First-principles data

| Crystal | Symmetry | Theory | Energy of mixing from Na2InAlSe4 and Na2InAlS4 in the I-4 structure [meV/atom] |
|---|---|---|---|
| triclinic ordered NaIn0.5Al0.5Se0.5S1.5 | P1, no. 1 | r2SCAN+SOC | 1.154 |